First-principles data

orthorhombic plutonium (Pu) (Fddd), (110) surface, 10.3 Å slab
functional: DFT-HSE06
calculated band gap: 0.00 eV
experiment: bulk Pu (γ, orthorhombic, Fddd): band gap 0 eV (metallic, no gap)

monoclinic ZrTeS₄ (C2/m), nanosheet, 2L
functional: r2SCAN+D3(BJ)
calculated band gap: 1.29 eV